DFT (r2SCAN) run on Ca2Au3Zn6 (P-62m, #189), (10-10) facet, slab thickness = 13.2 Å finished: surface energy = 0.98 J/m2
r²SCAN+SOC run on Pd8AuZn2 (C2/m), (100) surface, 13.1 Å film (remark: doubtful: it includes the strain energy of another functional's geometry) finished: surface energy = 1.69 J/m2
DFT (PBEsol) run on ZnGaNO (Pmc21, #26), (010) facet, slab thickness = 11.2 Å finished: surface energy = 1.44 J/m2
WC run on YZrN2 (P4/mmm, #123), (110) facet, slab thickness = 7.0 Å (remark: doubtful: it includes the strain energy of another functional's geometry) finished: surface energy = 1.37 J/m2
DFT (PBEsol) run on MgPtGa3 (I4mm), (100) surface, 5.7 Å film finished: surface energy = 1.02 J/m2
DFT (r2SCAN) run on Mg2B (P-3m1, #164), (11-20) facet, slab thickness = 6.3 Å finished: surface energy = 1.22 J/m2
DFT (r2SCAN) run on AgGa2Al3 (C2/m, #12), (010) facet, slab thickness = 8.7 Å finished: surface energy = 0.75 J/m2
DFT (PBEsol) run on Ag2SnTe3 (Fdd2, #43), (010) facet, slab thickness = 20.3 Å finished: surface energy = 0.30 J/m2
vdW-DF run on Sr2Mn3As2O2 (I4/mmm, #139), (100) facet, slab thickness = 3.9 Å (remark: doubtful: it includes the strain energy of another functional's geometry) finished: surface energy = 0.98 J/m2
DFT (r2SCAN) run on Pt2B (Pnnm, #58), (010) facet, slab thickness = 8.4 Å finished: surface energy = 2.06 J/m2
hybrid DFT (HSE06) run on Y2SnC (P63/mmc, #194), (10-10) facet, slab thickness = 9.3 Å (remark: doubtful: it includes the strain energy of another functional's geometry) finished: surface energy = 1.38 J/m2
OFR2 run on zinc metavanadate (Amm2, #38), (110) facet, slab thickness = 7.4 Å (remark: doubtful: it includes the strain energy of another functional's geometry) finished: surface energy = 0.35 J/m2
HISS run on CeCu2Si2 (I4/mmm, #139), (100) facet, slab thickness = 4.0 Å (remark: doubtful: it includes the strain energy of another functional's geometry) finished: surface energy = 1.79 J/m2
DFT (r2SCAN) run on TaCo4Al5 (P4/mmm, #123), (101) facet, slab thickness = 8.3 Å finished: surface energy = 2.97 J/m2
SevenNet-l3i5 (machine-learned potential) run on CaNi4Ge6 (I-42m), (100) surface, 9.4 Å film finished: surface energy = 0.82 J/m2
DFT (PBEsol) run on InAlS2 (Ima2), (010) surface, 13.5 Å film finished: surface energy = 0.44 J/m2